Simulation summary

| formula | symmetry | case | theory | result |
|---|---|---|---|---|
| SrCu2Sn2 intermetallic | C2/m | point defect V_{Sr}⁰, Sr-rich | r2SCAN meta-GGA | unrelaxed formation energy 3.46 eV; change of net moment 0.0 μB |
| anti-Ruddlesden–Popper Ba4As2O | I4/mmm | point defect V_{O}⁰, O-rich | r2SCAN+rVV10 | unrelaxed formation energy 6.28 eV |
| Cu2PO4F | C2/c | point defect V_{Cu}⁰, site 8f at 0.06 0.24 0.0, Cu-rich | r2SCAN meta-GGA | unrelaxed formation energy 4.81 eV; change of net moment 1 μB |
| barium gallium oxide Ba4Ga2O7 | P2_1/c | point defect V_{O}⁰, site 4e at 0.28 0.72 0.23, O-rich | r2SCAN meta-GGA | unrelaxed formation energy 4.91 eV; change of net moment 0.0 μB |
| antiperovskite Sc3InC | Pm-3m | neutral Sc vacancy, Sc-rich | r2SCAN meta-GGA | unrelaxed formation energy 5.03 eV; change of net moment 0.0 μB |
| Y8Co5 | P21/c | neutral Co vacancy, site 4e at 0.34 0.03 0.22, Co-rich | r2SCAN meta-GGA | unrelaxed formation energy 0.69 eV; change of net moment 0.2 μB |
| zirconium germanide Zr5Ge3 | P6_3/mcm | point defect V_{Ge}⁰, Ge-rich | r2SCAN meta-GGA | unrelaxed formation energy 4.37 eV |
| cuspidine-type Ga2La4O9 | - | point defect V_{Ga}⁰, site 4e at 0.28 0.69 0.87, Ga-rich | r2SCAN meta-GGA | unrelaxed formation energy 9.87 eV; change of net moment 1 μB |
| BiMg2O6P | Cmcm | point defect V_{O}⁰, site 8e at 0.17 0 0, O-rich | r2SCAN meta-GGA | unrelaxed formation energy 5.07 eV; change of net moment 0.0 μB |
| BaCuTe2O7 | Ama2 | neutral O vacancy, site 4b at 0.25 0.48 0.97, O-rich | r2SCAN meta-GGA | unrelaxed formation energy 3.03 eV; change of net moment 0.0 μB |
| Mn2La2O3Se2 | I4/mmm | point defect V_{Se}⁰, Se-rich | r2SCAN meta-GGA | unrelaxed formation energy 4.29 eV; change of net moment 0.0 μB |
| orthorhombic triiron boride | Pnma | point defect V_{Fe}⁰, site 8d at 0.18 0.06 0.65, Fe-rich | r2SCAN meta-GGA | unrelaxed formation energy 2.19 eV; change of net moment -2.7 μB |
| cesium tin oxide Cs4SnO4 | P2_1/c | point defect V_{Cs}⁰, site 4e at 0.42 0.18 0.79, Cs-rich | r2SCAN+rVV10 | unrelaxed formation energy 4.12 eV; change of net moment 1 μB |
| rhodium zinc boride Rh8Zn5B4 | Cmmm | point defect V_{Rh}⁰, site 8p at 0.17 0.41 0, Rh-rich | r2SCAN meta-GGA | unrelaxed formation energy 2.21 eV; change of net moment 0.0 μB |
| stannite CCdTS | - | point defect V_{Cu}⁰, Cu-rich | r2SCAN meta-GGA | unrelaxed formation energy 0.77 eV |
| MoY2Te3O12 | Pnma | point defect V_{O}⁰, site 8d at 0.16 0.51 0.04, O-rich | r2SCAN+rVV10 | unrelaxed formation energy 3.46 eV; change of net moment 0.0 μB |